formula; space group; method; result
VWC2 (vanadium tungsten carbide); P-6m2; DFT (PBE); lowest optical phonon at the zone centre (negative if imaginary) 242.5 cm⁻¹
CsCl-type SiRu; -; revTPSS; volume 12.4 Å³/atom